Simulation summary

polar orthorhombic (Pca21) Hf0.5Zr0.5O2 with Sc on 12.5% of the cation sites and compensating vacancies on 3.12% of the O sites, (111) film at +2% biaxial strain, one quasi-random Hf14Zr14Sc4O62 cell, uniform polarization reversal with oxygen crossing the cation planes, through Pbcm | r2SCAN meta-GGA (remark: not checked against measurements; the polar phase is strongly distorted) | switching barrier E_b: 152.5 meV per formula unit | energy of the switched state relative to the initial state, with the dopant sites unchanged: -5.1 meV per formula unit | spontaneous polarization P_s (half the switched charge along c): 81.1 μC cm⁻²
wurtzite GaN doped with 33.3% Lu on the cation sites, (0001) film at +3% biaxial strain, one quasi-random Ga32Lu16N48 cell, uniform polarization reversal through the layered hexagonal structure | DFT (PBEsol) (remark: not checked against measurements) | switching barrier E_b: 193.9 meV per formula unit | energy of the switched state relative to the initial state, with the dopant sites unchanged: 1.1 meV per formula unit | spontaneous polarization P_s (half the switched charge along c): 95.1 μC cm⁻²
polar orthorhombic (Pca21) ZrO2 with In on 6.25% of the cation sites and compensating vacancies on 1.56% of the O sites, (111) film at +2% biaxial strain, one quasi-random Zr30In2O63 cell, uniform polarization reversal through the tetragonal structure | HSE06 on r²SCAN+rVV10 geometries (remark: not checked against measurements; probably an upper bound) | switching barrier E_b: 20.5 meV per formula unit
wurtzite Al0.75Sc0.25N:Si with 6.25% cation-site substitution and 2.08% of cation sites vacant for charge compensation, (0001) film at +3% biaxial strain, one quasi-random Al32Sc12Si3N48 cell, lowest unconstrained path found for polarization reversal in 48 formula units | DFT-LDA (remark: not checked against measurements) | switching barrier E_b: 43.4 meV per formula unit
polar orthorhombic (Pca21) HfO2 with Y on 12.5% of the cation sites and compensating vacancies on 3.12% of the O sites, with the dopants filling adjacent cation planes in turn, normal to the polar phase's b axis, stress-free, Hf28Y4O62 cell, lowest unconstrained path found for polarization reversal in 32 formula units | HSE06 on r²SCAN+rVV10 geometries (remark: not checked against measurements) | switching barrier E_b: 40.3 meV per formula unit
wurtzite GaN doped with 33.3% Gd on the cation sites, (0001) film at +1% biaxial strain, one quasi-random Ga32Gd16N48 cell, lowest unconstrained path found for polarization reversal in 48 formula units | DFT (PBEsol) (remark: not checked against measurements) | switching barrier E_b: 48.0 meV per formula unit
polar orthorhombic (Pca21) ZrO2 with Y on 3.12% of the cation sites, Gd on 3.12% of the cation sites and compensating vacancies on 1.56% of the O sites, stress-free, one quasi-random Zr30YGdO63 cell, lowest unconstrained path found for polarization reversal in 32 formula units | DFT (PBEsol) (remark: not checked against measurements) | switching barrier E_b: 28.4 meV per formula unit
polar orthorhombic (Pca21) Hf0.5Zr0.5O2 with Y on 3.12% of the cation sites and H on 1.56% of the anion sites, stress-free, one quasi-random Zr16Hf15YO63H cell, lowest unconstrained path found for polarization reversal in 32 formula units | DFT (PBEsol) (remark: not checked against measurements; its saddle is one of uniform reversal) | switching barrier E_b: 52.7 meV per formula unit
wurtzite-type AlN containing 8.33 at.% substitutional phosphorus on an anion basis, stress-free, Al48P4N44 cell, lowest unconstrained path found for polarization reversal in 48 formula units | r2SCAN meta-GGA (remark: not checked against measurements) | switching barrier E_b: 82.6 meV per formula unit
wurtzite Al0.67Sc0.33N with Mg on 4.17% of the cation sites and Ti on 4.17% of the cation sites, stress-free, one quasi-random Al28Sc16Ti2Mg2N48 cell, uniform polarization reversal through the layered hexagonal structure | r2SCAN meta-GGA (remark: not checked against measurements) | switching barrier E_b: 61.9 meV per formula unit | energy of the switched state relative to the initial state, with the dopant sites unchanged: 7.0 meV per formula unit | spontaneous polarization P_s (half the switched charge along c): 108.1 μC cm⁻²
wz-GaN:Zn,Ge with 12.5% Zn and 12.5% Ge as percentages of all cation sites, stress-free, one quasi-random Ga36Zn6Ge6N48 cell, uniform polarization reversal through the layered hexagonal structure | HSE06 on r²SCAN+rVV10 geometries (remark: not checked against measurements) | switching barrier E_b: 453.7 meV per formula unit
wz-AlN:Ca,Ti with 16.7% Ca and 16.7% Ti as percentages of all cation sites, (0001) film at +1% biaxial strain, one quasi-random Al32Ca8Ti8N48 cell, uniform polarization reversal through the layered hexagonal structure | HSE06 on r²SCAN+rVV10 geometries (remark: not checked against measurements) | switching barrier E_b: 274.5 meV per formula unit
wurtzite ZnO with Li on 25% of the cation sites and Ga on 25% of the cation sites, stress-free, one quasi-random Zn24Li12Ga12O48 cell, uniform polarization reversal through the layered hexagonal structure | r2SCAN meta-GGA (remark: not checked against measurements) | switching barrier E_b: 79.3 meV per formula unit | energy of the switched state relative to the initial state, with the dopant sites unchanged: 9.0 meV per formula unit | spontaneous polarization P_s (half the switched charge along c): 84.3 μC cm⁻²
Y-doped ferroelectric HfO2 (Pca21, 6.25% cation substitution, 1.56% of O sites vacant for charge compensation) with dopants filling adjacent (001) cation planes one after another, stress-free, Hf30Y2O63 cell, uniform polarization reversal with the polar and spacer layers swapping roles | r2SCAN meta-GGA (remark: not checked against measurements; another path to the same state is lower) | switching barrier E_b: 67.2 meV per formula unit
polar orthorhombic (Pca21) ZrO2 with Ga on 6.25% of the cation sites and compensating vacancies on 1.56% of the O sites, (111) film at 0% biaxial strain, one quasi-random Zr30Ga2O63 cell, uniform polarization reversal with the polar and spacer layers swapping roles | DFT-LDA (remark: not checked against measurements) | switching barrier E_b: 29.2 meV per formula unit | energy of the switched state relative to the initial state, with the dopant sites unchanged: 24.5 meV per formula unit | spontaneous polarization P_s (half the switched charge along c): 44.7 μC cm⁻²
non-centrosymmetric orthorhombic Pca21 ZrO2 with S on 1.56% of the anion positions, stress-free, Zr32O63S cell, uniform polarization reversal through the tetragonal structure | HSE06 on r²SCAN+rVV10 geometries (remark: not checked against measurements; probably an upper bound) | switching barrier E_b: 50.7 meV per formula unit
wurtzite ZnO with Cd on 8.33% of the cation sites, (0001) film at +2% biaxial strain, one quasi-random Zn44Cd4O48 cell, lowest unconstrained path found for polarization reversal in 48 formula units | DFT (PBEsol) (remark: not checked against measurements) | switching barrier E_b: 49.5 meV per formula unit
wurtzite-type Al0.67Sc0.33N containing 2.08 at.% substitutional arsenic on an anion basis, stress-free, one quasi-random Al32Sc16N47As cell, lowest unconstrained path found for polarization reversal in 48 formula units | DFT (PBEsol) (remark: not checked against measurements) | switching barrier E_b: 56.4 meV per formula unit
polar orthorhombic (Pca21) Hf0.5Zr0.5O2, (101) film at -3% biaxial strain, one quasi-random Hf16Zr16O64 cell, uniform polarization reversal through the tetragonal structure | HSE06 on r²SCAN+rVV10 geometries (remark: not checked against measurements) | switching barrier E_b: 40.1 meV per formula unit
HfO2:(Y,W) in the polar Pca2₁ phase, on 6.25% and 3.12% of cation sites respectively, stress-free, one quasi-random Hf29Y2WO64 cell, uniform polarization reversal with the polar and spacer layers swapping roles | r2SCAN meta-GGA (remark: not checked against measurements; another path to the same state is lower) | switching barrier E_b: 54.9 meV per formula unit
wz-AlN:Mg,Ge with 8.33% Mg and 8.33% Ge as percentages of all cation sites, stress-free, one quasi-random Al40Mg4Ge4N48 cell, lowest unconstrained path found for polarization reversal in 48 formula units | DFT-LDA (remark: not checked against measurements) | switching barrier E_b: 88.7 meV per formula unit
polar orthorhombic (Pca21) HfO2 with Ba on 6.25% of the cation sites and compensating vacancies on 3.12% of the O sites, (001) film at -2% biaxial strain, one quasi-random Hf30Ba2O62 cell, uniform polarization reversal with oxygen crossing the cation planes, through Pbcm | DFT (PBEsol) (remark: not checked against measurements) | switching barrier E_b: 126.0 meV per formula unit | energy of the switched state relative to the initial state, with the dopant sites unchanged: 0.0 meV per formula unit | spontaneous polarization P_s (half the switched charge along c): 59.7 μC cm⁻²
polar orthorhombic (Pca21) Hf0.5Zr0.5O2 with Ba on 3.12% of the cation sites and compensating vacancies on 1.56% of the O sites, (111) film at -1% biaxial strain, one quasi-random Zr16Hf15BaO63 cell, lowest unconstrained path found for polarization reversal in 32 formula units | r²SCAN+rVV10 (remark: not checked against measurements) | switching barrier E_b: 38.1 meV per formula unit
wz-GaN:Ca,Si with 8.33% Ca and 8.33% Si as percentages of all cation sites, (0001) film at 0% biaxial strain, one quasi-random Ga40Ca4Si4N48 cell, uniform polarization reversal through the layered hexagonal structure | r²SCAN+rVV10 (remark: not checked against measurements) | switching barrier E_b: 547.8 meV per formula unit | energy of the switched state relative to the initial state, with the dopant sites unchanged: 0.4 meV per formula unit | spontaneous polarization P_s (half the switched charge along c): 132.5 μC cm⁻²